Calculated properties

* orthorhombic BaAgScS3 in Pnma, #62, Sc antisite on the Ba site, in the growth regime where the defect forms most readily: r²SCAN with HSE06 band edges (remark: further charges may be stable) defect formation energy with EF halfway between the VBM and CBM 1.70 eV
* tetragonal ordered CuIn0.5Al0.5Te2 in I-4, #82, Al-site vacancy, in the growth regime where the defect forms most readily: r²SCAN+rVV10 with HSE06 band edges formation energy (charge 0, Fermi level at VBM) 2.09 eV, formation energy (charge -1, Fermi level at VBM) 2.19 eV, formation energy (charge -2, Fermi level at VBM) 2.61 eV, formation energy (charge -3, Fermi level at VBM) 3.38 eV